O8 Sc1 Ta2 Y1 (space group P2, monoclinic) by DFT-PBE (remark: doubtful: it includes the strain energy of another functional's geometry) → mixing energy relative to YTaO4 and ScTaO4 in the P2/c structure 15.79 meV per atom